Compound & Symmetry & Method & Result \\
\hline
La8PtP3Te4 & R-3m & r²SCAN+rVV10 & calculated band gap with SOC 0.00 eV \\
Y2NbRu2 & Immm & r²SCAN & Ru-site Vzz 7.98 ×10²¹ V/m²; η of the EFG at Ru 0.35; Ru NQCC (absolute value) 88.7 MHz; highest zero-field quadrupole resonance frequency of the Ru nuclei 26.0 MHz \\